Simulation summary

an isolated Cr adatom at the A-type step (square microfacet) of Pd(111) was studied in transition-state theory on r2SCAN+rVV10 with PBEsol's prefactor (remark: this method missed its lab check on barriers; the slab's magnetism may be an artefact), where its ledge-diffusion hop rate per path along the step bottom at 25 °C equals 840000 s⁻¹, its ledge-diffusion hop rate per path along the step bottom at 100 °C equals 1.9e+07 s⁻¹, its ledge-diffusion hop rate per path along the step bottom at 250 °C equals 6.8e+08 s⁻¹ and its ledge-diffusion hop rate per path along the step bottom at 400 °C equals 5e+09 s⁻¹.